Calculated properties

| formula | system | theory | remark | oxygen-17 quadrupolar coupling C_Q [MHz] |
|---|---|---|---|---|
| a-In–Ga–Zn–O with cation ratio In:Ga:Zn = 2:2:1 | O atom (bonded to 2 In and 2 Zn; 3.04 Å from the defect) at interstitial H (charge +1; as a hydroxyl; nearest metals Zn at 2.4 Å, Zn at 2.6 Å, In at 2.7 Å, In at 2.7 Å and In at 2.8 Å) | LAK on r2SCAN geometries | such values missed their lab check; a learned potential made the glass | 2.17 |
| a-InGaZnO4 (cooling rate 270 K/ps) | O atom (bonded to 1 Ga and 3 Zn; 3.88 Å from the defect) at an O vacancy holding one H (charge +1; as H on metal; the missing O was bonded to 1 In, 1 Ga and 2 Zn; nearest metals Ga at 1.9 Å, Zn at 2.0 Å, In at 2.1 Å, Zn at 2.6 Å and Ga at 3.5 Å) | HSE06 on r2SCAN geometries | such values missed their lab check; a learned potential made the glass; the sign means little, as η is near 1 | 2.82 |